First-principles data

rutile titanium(IV) oxide by PBEsol => calculated smallest direct gap 1.913 eV [expt.: smallest direct gap 3.2 eV (rutile)]
HfTiO4 (space group Pmc21), -1.5% biaxial strain in the (100) plane by HSE06 => calculated smallest direct gap 4.667 eV
trigonal ordered Mg₀.₅Zn₀.₅S₀.₅Se₀.₅ (space group P3m1, #156) by PBEsol => calculated smallest direct gap 1.794 eV
orthorhombic BaCl2 (space group Pnma) by HSE06@PBE => calculated smallest direct gap 6.332 eV